First-principles data

rev-vdW-DF2 run on the reaction ZrBr4* + AlI2* → AlBrI2* + ZrBr3* on Al-terminated D023-ZrAl3(110) (remark: this method missed its lab check; further bonds break past the saddle) finished: activation barrier with respect to the separately adsorbed reactants = 0.71 eV
RPBE//rev-vdW-DF2 run on reaction Ru(dmpd)2* + H* → Ru(dmpd)* + Hdmpd* on Ru(10-11), Hdmpd: 2,4-dimethyl-1,3-pentadiene, dmpd: 2,4-dimethylpentadienyl (remark: the path may rise further; a lower path, on which other bonds change too, may exist; only an estimate, as no saddle converged) finished: activation barrier with respect to the separately adsorbed reactants = 0.53 eV
r2SCAN+rVV10//rev-vdW-DF2 run on the reaction AlH(CH3)2Cl* + Cu* → Al(CH3)2Cl* + CuH* on Al/Cu-terminated θ-CuAl2(101) (remark: the same calculation in rev-vdW-DF2 missed its lab check; a bond is so stretched that an adsorbate may be little more than its pieces; the saddle has no imaginary mode on a rigid slab) finished: activation barrier with respect to the separately adsorbed reactants = 0.53 eV
r2SCAN+rVV10//rev-vdW-DF2 run on the reaction SiH4* + Br* → SiH3* + HBr* on Si-terminated hexagonal MoSi2(10-11) (remark: the same calculation in rev-vdW-DF2 missed its lab check; the surface itself rearranges) finished: activation barrier with respect to the separately adsorbed reactants = 1.93 eV
optB88-vdW//rev-vdW-DF2 run on the reaction TiI4* + SiI3* → TiI3* + SiI4* on Si/Ti-terminated C54-TiSi2(131) (axes a < b < c) (remark: the same calculation in rev-vdW-DF2 missed its lab check; only an estimate, as no saddle converged; a reactant or product has no intact minimum) finished: activation barrier with respect to the separately adsorbed reactants = 1.10 eV
rev-vdW-DF2 run on SiH4* + F* → SiH3* + HF* step on the (0001) surface of Ti5Si3 with mixed Si/Ti termination (remark: this method missed its lab check; the program warned about an electronic state; a lower path, on which other bonds change too, may exist; a much lower path may exist) finished: activation barrier with respect to the separately adsorbed reactants = 3.05 eV
rev-vdW-DF2 run on step Ru(OH)* + H* → Ru* + H2O* on the Al/Ru-terminated RuAl(110) surface (remark: this method missed its lab check; the saddle is only one stage's, and another may be higher; DFT didn't follow the whole path) finished: activation barrier with respect to the separately adsorbed reactants = 1.40 eV
rev-vdW-DF2 run on the reaction IrCl(CO)3* + O* → IrCl(CO)2* + CO2* on Ir(111) precovered with 7.8 O per nm², 1.03 nm² cell (remark: this method missed its lab check on clean surfaces' barriers; the barrier may be too high, as the path starts above the reactants' lowest state; the layer rearranges into a higher form than its reference, and a lower one may exist; the barrier may be too low, as DFT didn't follow the whole path; a lower path may have been missed; DFT didn't follow the whole path) finished: activation barrier with respect to the separately adsorbed reactants = 1.16 eV
rev-vdW-DF2 run on *WO(CH3)Cl3 + *H → *WOCl3 + *CH4 on W(110) (remark: this method missed its lab check; the barrier may be far too high, as the path may not begin at the reactant's lowest pose) finished: activation barrier with respect to the separately adsorbed reactants = 1.21 eV
RPBE//rev-vdW-DF2 run on reaction HfCp2Cl2* + H* → HfCpCl2* + CpH* on Si-terminated HfSi(210) (axes b < c < a) (remark: the path may rise further; a lower path, on which other bonds change too, may exist; only an estimate, as no saddle converged) finished: activation barrier with respect to the separately adsorbed reactants = 1.40 eV
r2SCAN+rVV10//rev-vdW-DF2 run on reaction Ni(CH2CHCH2)(Cp)* + H* → Ni(CH2CHCH2)* + CpH* on Si-terminated NiSi2(111) precovered with 5.2 H per nm², surface cell area 1.15 nm² (remark: the same calculation in rev-vdW-DF2 missed its lab check on clean surfaces' barriers; the barrier may be too high, as the path starts above the reactants' lowest state; the barrier may be too low, as DFT didn't follow the whole path; a lower path may have been missed; DFT didn't follow the whole path) finished: activation barrier with respect to the separately adsorbed reactants = 1.42 eV
r2SCAN+rVV10//rev-vdW-DF2 run on reaction Ni(tmeda)Cl* + AlH(CH3)2Cl* → NiH(tmeda)Cl* + Al(CH3)2Cl* on Al-terminated Ni2Al3(10-11), tmeda: tetramethylethylenediamine (remark: the same calculation in rev-vdW-DF2 missed its lab check; the barrier may be far too high, as the path may not begin at the reactant's lowest pose) finished: activation barrier with respect to the separately adsorbed reactants = 0.94 eV